Computed values

Task: estimate the DFT (r2SCAN) result for orthorhombic B$_3$FeReW$_2$ (Cmcm, #63).
Answer: formation energy -0.3 eV/atom